According to r2SCAN+rVV10, MgZrSe3 (space group Imma) has a net magnetization of 0.00 Bohr magnetons per atom.
At the r2SCAN meta-GGA level, MnV₄Ta (space group F4̄3m, cubic) shows a net magnetization of 0.12 Bohr magnetons per atom.
At the r2SCAN meta-GGA level, PtSi₂O₆ (space group C2, monoclinic) shows a net magnetization of 0.00 Bohr magnetons per atom.
At the r2SCAN+rVV10 level, HgMg₂O₃ (space group P6₃/mmc, hexagonal) shows a net magnetization of 0.00 Bohr magnetons per atom.
According to r2SCAN meta-GGA, copper(I) vanadate (space group C2/c, monoclinic) has a net magnetization of 0.00 Bohr magnetons per atom.
At the r2SCAN+rVV10 level, BiNb2O7 (space group Cc) shows a net magnetization of 0.00 Bohr magnetons per atom.
At the r2SCAN+U+rVV10 level, GaIn₂FeO₆ (space group Pmma, orthorhombic) shows a net magnetization of 0.00 Bohr magnetons per atom.
At the r2SCAN meta-GGA level, Cu₃Mn (space group Pm3̄m, cubic) shows a net magnetization of 0.00 Bohr magnetons per atom.
At the r2SCAN+rVV10 level, Ge₅C₂F₂ (space group Cmcm, orthorhombic) shows a net magnetization of 0.00 Bohr magnetons per atom.
According to r2SCAN meta-GGA, Sc₂Sr₂O₅ (space group Pnna, orthorhombic) has a net magnetization of 0.00 Bohr magnetons per atom.
According to r2SCAN meta-GGA, Al₃Pd₂Fe (space group P3̄m1, trigonal) has a net magnetization of 0.00 Bohr magnetons per atom.
At the r2SCAN+U level, CuYb₂Ge₄O₁₂ (space group P1̄, triclinic) (remark: the magnetic order is undecided) shows a net magnetization of 0.16 Bohr magnetons per atom.